DFT results

TaVN2 [Pmm2] was studied in PET-OMAD-S (machine-learned potential), where its volume per atom equals 9.6 A^3/atom.

BaK2S2 [P-3m1] was studied in PET-OMAD-S+D3(BJ) (machine-learned potential), where its volume per atom equals 30.2 A^3/atom.